Calculated properties

Task: estimate the DFT-PBEsol result for rhombohedral WCu₅ (R32, no. 155) (on the lattice of WPt5) (remark: doubtful: the cells may be in different spin or electronic states, so their differences needn't come from the stated change).
Answer: density of states within about 0.2 eV of the Fermi level 0.805 states/eV per atom, Drude plasma energy (mean over directions) 1.958 eV, Drude plasma energy (in the basal plane) 1.992 eV, Drude plasma energy (along c) 1.889 eV, resistivity times mean free path, ρλ (mean over directions) 31.14 10⁻¹⁶ Ω m² and resistivity times mean free path, ρλ (in the basal plane) 32.24 10⁻¹⁶ Ω m²

Task: estimate the r²SCAN+D3(BJ)-ATM result for tetragonal AuAg₂In (I4/mmm, no. 139).
Answer: density of states within about 0.2 eV of the Fermi level 0.275 states/eV per atom and mean Fermi velocity 12.04 10⁵ m/s

Q: What does PBEsol+D3(BJ) give for tetragonal Au₂ZnSnTe₄ (I4̄2m, no. 121) (on the lattice of Ag2ZnSnTe4)?
A: The density of states within about 0.2 eV of the Fermi level is 0.221 states/eV per atom.

Task: estimate the DFT-r2SCAN result for orthorhombic PdSbAs (Pmn2₁, no. 31).
Answer: density of states within about 0.2 eV of the Fermi level 0.371 states/eV per atom

Task: estimate the BLYP result for monoclinic GaAl₃ (C2/m, no. 12).
Answer: density of states within about 0.2 eV of the Fermi level 0.427 states/eV per atom and mean Fermi velocity 12.04 10⁵ m/s

Task: estimate the rev-vdW-DF2 result for Y2HfAs3 (P-3m1).
Answer: density of states within about 0.2 eV of the Fermi level 0.285 states/eV per atom

Q: What does SCAN give for AlB2-type zirconium diboride (+3% shear strain between [0001] and [1-100])?
A: The density of states within about 0.2 eV of the Fermi level is 0.104 states/eV per atom, the energy relative to the unstrained cell is 7.423 meV/atom and the shear stress is 7.774 GPa.

Task: estimate the DFT (LDA) result for monoclinic Ni₄LiSb (C2/m, no. 12).
Answer: density of states within about 0.2 eV of the Fermi level 0.784 states/eV per atom

Q: What does WC give for ScHf4Ti (Amm2) (+2.4% biaxial strain in the (100) plane, other dimensions held)?
A: The density of states within about 0.2 eV of the Fermi level is 0.815 states/eV per atom.

Q: What does optB88-vdW give for TiMoNiAl (F-43m)?
A: The density of states within about 0.2 eV of the Fermi level is 1.226 states/eV per atom, the mean Fermi velocity is 2.171 10⁵ m/s, the shear modulus (Hill average) is 52.73 GPa, the Young's modulus (Hill average) is 142.8 GPa, the elastic constant C11 is 229.3 GPa and the elastic constant C12 is 129.4 GPa.

Task: estimate the DFT (LDA) result for Rh2Ga2Ge (P-3m1) (on the lattice of Co2Ga2Ge).
Answer: density of states within about 0.2 eV of the Fermi level 0.378 states/eV per atom

Task: estimate the DFT (LDA) result for Pt (platinum) (+3% uniaxial strain along [001]).
Answer: density of states within about 0.2 eV of the Fermi level 1.740 states/eV per atom, mean Fermi velocity 4.382 10⁵ m/s, energy relative to the unstrained cell 7.026 meV/atom and uniaxial stress, positive in tension 5.198 GPa

Task: estimate the optB88-vdW result for tetragonal Ag₄Pd₄Ge (I4/mmm, no. 139).
Answer: density of states within about 0.2 eV of the Fermi level 0.397 states/eV per atom

Task: estimate the PBEsol+SOC result for rhombohedral BaPd₂Sn (R3̄m, no. 166) (on the lattice of BaRh2Sn).
Answer: density of states within about 0.2 eV of the Fermi level 0.602 states/eV per atom

Task: estimate the DFT-PBEsol result for orthorhombic Nb₅Ni (Cmmm, no. 65) (-2% biaxial strain in the (001) plane).
Answer: density of states within about 0.2 eV of the Fermi level 0.966 states/eV per atom, energy relative to the unstrained cell 11.41 meV/atom and mean in-plane stress, positive in tension -5.579 GPa

Task: estimate the r²SCAN+rVV10 result for hexagonal MoVSe₄ (P6̄m2, no. 187) (on the lattice of MoVS4).
Answer: density of states within about 0.2 eV of the Fermi level 0.123 states/eV per atom, spin polarisation near the Fermi level -38.03 % and largest spin moment on one atom 0.948 μB

Task: estimate the DFT-r2SCAN result for cubic RhPdAs (F4̄3m, no. 216) (on the lattice of RhNiAs).
Answer: density of states within about 0.2 eV of the Fermi level 0.506 states/eV per atom, mean Fermi velocity 4.841 10⁵ m/s, Drude plasma energy (mean over directions) 5.661 eV and resistivity times mean free path, ρλ (mean over directions) 11.45 10⁻¹⁶ Ω m²

Task: estimate the DFT (LDA) result for tetragonal Ti₂PtPdCu₂Al₂ (P4̄m2, no. 115).
Answer: density of states within about 0.2 eV of the Fermi level 0.472 states/eV per atom

Q: What does rMS-RPBEl give for trigonal Rh₃NiGa₂ (P3̄m1, no. 164) (+2.25% shear strain between [0001] and [11-20])?
A: The density of states within about 0.2 eV of the Fermi level is 0.512 states/eV per atom, the spin polarisation near the Fermi level is -47.49 % and the largest spin moment on one atom is 1.013 μB.

Task: estimate the DFT-PBEsol result for Ag2AsS3 (Imm2) (-3% biaxial strain in the (100) plane) (remark: doubtful: the average over energy may be far from the value at the Fermi level itself, and can even change the other way).
Answer: density of states within about 0.2 eV of the Fermi level 0.566 states/eV per atom

Q: What does DFT-PBEsol give for tetragonal MnRh₄ (I4/m, no. 87) (remark: not the ground state)?
A: The density of states within about 0.2 eV of the Fermi level is 1.145 states/eV per atom, the spin polarisation near the Fermi level is 27.10 %, the shear modulus (Hill average) is 141.7 GPa, the Young's modulus (Hill average) is 356.3 GPa, the elastic constant C11 is 409.8 GPa and the elastic constant C12 is 152.8 GPa.

Task: estimate the vdW-DF3-opt1 result for L12 ZrAl3 (Pm-3m) (at 6 GPa).
Answer: density of states within about 0.2 eV of the Fermi level 0.438 states/eV per atom and mean Fermi velocity 7.307 10⁵ m/s

Task: estimate the optB88-vdW result for orthorhombic TaWTi₂Si₄ (Pmm2, no. 25).
Answer: density of states within about 0.2 eV of the Fermi level 0.477 states/eV per atom

Q: What does HSE06+D3(BJ) give for rhombohedral Ca₂IrNi (R3m, no. 160)?
A: The density of states within about 0.2 eV of the Fermi level is 0.511 states/eV per atom, the spin polarisation near the Fermi level is -25.74 % and the largest spin moment on one atom is 0.136 μB.

Task: estimate the DFT-PBEsol result for cubic Co₂CuAl (Fm3̄m, no. 225).
Answer: density of states within about 0.2 eV of the Fermi level 1.157 states/eV per atom, mean Fermi velocity 2.137 10⁵ m/s, spin polarisation near the Fermi level -74.21 %, shear modulus (Hill average) 87.48 GPa, Young's modulus (Hill average) 228.9 GPa and elastic constant C11 243.6 GPa

Q: What does DFT (LDA) give for B2 PdAl (Pm3̄m, no. 221)?
A: The density of states within about 0.2 eV of the Fermi level is 0.316 states/eV per atom and the mean Fermi velocity is 10.50 10⁵ m/s.

Task: estimate the DFT-PBEsol result for tetragonal WRu₂Ni (I4/mmm, no. 139) (on the lattice of WCo2Ni).
Answer: density of states within about 0.2 eV of the Fermi level 0.851 states/eV per atom, mean Fermi velocity 4.779 10⁵ m/s and largest spin moment on one atom 0.000 μB

Task: estimate the HSE12s result for orthorhombic MnFeSi₈ (Cmmm, no. 65) (remark: doubtful: the cell isn't fully relaxed).
Answer: density of states within about 0.2 eV of the Fermi level 0.156 states/eV per atom, spin polarisation near the Fermi level -12.27 % and largest spin moment on one atom 2.391 μB

Q: What does DFT-r2SCAN give for tetragonal Cr₃MnAl₂ (P4mm, no. 99)?
A: The density of states within about 0.2 eV of the Fermi level is 0.622 states/eV per atom.

Task: estimate the DFT-PBEsol result for tetragonal Ba₃La (I4/mmm, no. 139).
Answer: density of states within about 0.2 eV of the Fermi level 1.564 states/eV per atom, mean Fermi velocity 3.421 10⁵ m/s, shear modulus (Hill average) 8.51 GPa, Young's modulus (Hill average) 20.44 GPa, elastic constant C11 16.78 GPa and elastic constant C12 8.70 GPa

Q: What does HSEsol give for cubic TaNb₂Ru (F4̄3m, no. 216) (on the lattice of TaV2Ru)?
A: The density of states within about 0.2 eV of the Fermi level is 0.434 states/eV per atom and the mean Fermi velocity is 6.503 10⁵ m/s.

Task: estimate the r²SCAN+D3(BJ) result for tetragonal Ca₂Pb₃Bi₂O₂ (P4̄m2, no. 115).
Answer: density of states within about 0.2 eV of the Fermi level 0.041 states/eV per atom